Simulation summary

With GGA-PBEsol, we obtain for WTi₄N₅ [Immm] a DOS near EF (about ±0.2 eV) of 0.438 states/eV per atom.

With GGA-PBE, we obtain for TiTaN₂ [Imm2] a DOS near EF (about ±0.2 eV) of 0.651 states/eV per atom, an arithmetic mean of the Voigt and Reuss shear moduli of 192.0 GPa, a VRH Young's modulus of 472.1 GPa, a ν (Hill average) of 0.230, a polycrystalline longitudinal sound velocity of 7.301 km/s and a S-wave velocity of the polycrystalline material of 4.326 km/s.

Calculations on PtNi [Pm3̄m] with MEAM (force field) yield an atomic volume of 13 Å^3/atom.

Calculations on Hf3NbO8 [Pm-3m] with MACE-MPA-0 (machine-learned potential) yield a softest optical mode frequency at q = 0 (negative if unstable) of -228.7 cm⁻¹.

Calculations on V₂SrRb₂O₇ [I4/mmm] with PBE+U yield an atomic volume of 14 Å^3/atom.

With GGA-PBEsol, we obtain for Mo₂Hf [Fd3̄m] (remark: without LO-TO splitting) a highest phonon wavenumber at q = 0 (without LO–TO splitting) of 343 cm⁻¹.

Calculations on HfSeTe [P3m1] with r2SCAN+rVV10 yield a DOS near EF (about ±0.2 eV) of 0.144 states/eV per atom.

With GGA-PBE, we obtain for Cu2InGaO4 [Pnnm] (+2% biaxial strain in the (100) plane) a strain-induced change in total energy of 8.335 meV atom⁻¹ and a mean in-plane stress σ∥ (positive = tensile) of 5.308 GPa.